DFT results

- lithium hexafluoromolybdate(IV) [P312, no. 149], -1.5% biaxial strain in the (0001) plane, other dimensions held: HSE06 largest spin moment on one atom 1.724 μB
- LaCu2Si [Cmcm]: PET-OMAD-S (machine-learned potential) lowest optical phonon at the zone centre (negative if imaginary) 70.19 cm⁻¹
- Pb2Sn2Se3Te [Amm2]: LDA (remark: doubtful: the gap is so narrow that the bands may be crossed or inverted) calculated band gap 0.11 eV
- C8H8N4O2 [P21/c, no. 14], at 2 GPa: SG4 calculated band gap 4.31 eV
- La2Ir4Si4ON [P4/mmm]: WC density of states within about 0.4 eV of the Fermi level 0.354 states/eV per atom
- LaMnSbO6 [P312], +1% biaxial strain in the (0001) plane: mBEEF magnetic moment 0.33 μB per atom
- AuAlTiSe4 [I-4]: r²SCAN onset of strong absorption (10 per μm) 1.562 eV, reflectance at 589 nm 38.22 %, refractive index at 589 nm 3.469, extinction coefficient at 589 nm 1.577, refractive index at 193 nm 1.891, extinction coefficient at 193 nm 1.438
- SiSn [P4122, no. 91]: LDA volume 26.0 Å³ per atom
- rubidium erbium vanadium oxide (Rb3ErV2O8) [P-3m1, no. 164]: CHGNet 0.3.0 (machine-learned potential) (remark: not the ground state) volume 18.3 Å³ per atom
- intermetallic NiFeCo6 [Cmmm, no. 65]: PBEsol+DMFT largest lasting moment of a d shell in the paramagnet 1.752 μB, largest instantaneous moment of a d shell 2.355 μB
- AgCuHgGeTe4 [I-4], -0.8% uniaxial strain along [110]: r²SCAN energy relative to the unstrained cell 0.281 meV/atom, uniaxial stress, positive in tension -0.367 GPa
- barium bismuth aluminum oxide (BaBi2Al2O7) [R32, no. 155], -3% uniaxial strain along [0001], other dimensions held: r²SCAN energy relative to the unstrained cell 4.916 meV/atom, uniaxial stress, positive in tension -2.652 GPa